Computed values

* single Ni atom adsorbed at the B step edge (triangular microfacet) of Cu(111): transition-state theory on r2SCAN+rVV10 (remark: this method missed its lab check on barriers) per-path rate constant for hopping along the foot of the step at 25 °C 5.3e+06 s⁻¹, per-path rate constant for hopping along the foot of the step at 100 °C 7.3e+07 s⁻¹, per-path rate constant for hopping along the foot of the step at 250 °C 1.5e+09 s⁻¹, per-path rate constant for hopping along the foot of the step at 400 °C 7.8e+09 s⁻¹
* single Cu adatom at a type-A step edge (square microfacet) of Hf(0001): transition-state theory on r2SCAN+rVV10 with PBEsol's prefactor (remark: this method missed its lab check on barriers; the slab's magnetism may be an artefact) per-path rate constant for hopping along the foot of the step at 25 °C 68000 s⁻¹, per-path rate constant for hopping along the foot of the step at 100 °C 2.3e+06 s⁻¹, per-path rate constant for hopping along the foot of the step at 250 °C 1.3e+08 s⁻¹, per-path rate constant for hopping along the foot of the step at 400 °C 1.2e+09 s⁻¹
* stepped Ir(100) surface with a single Cr adatom at a close-packed step: transition-state theory on PBEsol with r2SCAN+rVV10's prefactor (remark: the same calculation in r2SCAN+rVV10 missed its lab check on barriers) per-path rate constant for hopping along the foot of the step at 25 °C 0.39 s⁻¹, per-path rate constant for hopping along the foot of the step at 100 °C 170 s⁻¹, per-path rate constant for hopping along the foot of the step at 250 °C 180000 s⁻¹, per-path rate constant for hopping along the foot of the step at 400 °C 8.6e+06 s⁻¹
* stepped Rh(100) surface with a single Mg adatom at a close-packed step: transition-state theory on r2SCAN+rVV10 with PBEsol's prefactor (remark: this method missed its lab check on barriers; the program warned about an electronic state; the slab's magnetism may be an artefact) per-path rate constant for hopping along the foot of the step at 25 °C 2.7e+06 s⁻¹, per-path rate constant for hopping along the foot of the step at 100 °C 4.8e+07 s⁻¹, per-path rate constant for hopping along the foot of the step at 250 °C 1.3e+09 s⁻¹, per-path rate constant for hopping along the foot of the step at 400 °C 8e+09 s⁻¹
* a single Sn adatom at an A step (with a square microfacet) of Re(0001): transition-state theory on r2SCAN+rVV10 (remark: this method missed its lab check on barriers) per-path rate constant for hopping along the foot of the step at 25 °C 110 s⁻¹, per-path rate constant for hopping along the foot of the step at 100 °C 14000 s⁻¹, per-path rate constant for hopping along the foot of the step at 250 °C 3.3e+06 s⁻¹, per-path rate constant for hopping along the foot of the step at 400 °C 6.7e+07 s⁻¹
* stepped V(110) surface with a single Sb adatom at a close-packed step: transition-state theory on r2SCAN+rVV10 with PBEsol's prefactor (remark: this method missed its lab check on barriers) per-path rate constant for hopping along the foot of the step at 25 °C 45000 s⁻¹, per-path rate constant for hopping along the foot of the step at 100 °C 1.6e+06 s⁻¹, per-path rate constant for hopping along the foot of the step at 250 °C 9.1e+07 s⁻¹, per-path rate constant for hopping along the foot of the step at 400 °C 8.6e+08 s⁻¹
* single Au adatom at a type-A step edge (square microfacet) of Pd(111): transition-state theory on PBEsol (remark: the same calculation in r2SCAN+rVV10 missed its lab check on barriers) per-path rate constant for hopping along the foot of the step at 25 °C 84000 s⁻¹, per-path rate constant for hopping along the foot of the step at 100 °C 2.6e+06 s⁻¹, per-path rate constant for hopping along the foot of the step at 250 °C 1.3e+08 s⁻¹, per-path rate constant for hopping along the foot of the step at 400 °C 1.2e+09 s⁻¹
* single In atom adsorbed at the B step edge (triangular microfacet) of Ag(111): transition-state theory on PBEsol with r2SCAN+rVV10's prefactor (remark: the same calculation in r2SCAN+rVV10 missed its lab check on barriers) per-path rate constant for hopping along the foot of the step at 25 °C 3.7e+07 s⁻¹, per-path rate constant for hopping along the foot of the step at 100 °C 3.2e+08 s⁻¹, per-path rate constant for hopping along the foot of the step at 250 °C 3.6e+09 s⁻¹, per-path rate constant for hopping along the foot of the step at 400 °C 1.4e+10 s⁻¹